DFT results

Task: estimate the PET-OMAD-S (machine-learned potential) result for ordered AlP0.4As0.6 (No. 8) (remark: without LO-TO splitting).
Answer: highest phonon wavenumber at q = 0 (without LO–TO splitting) 420 cm⁻¹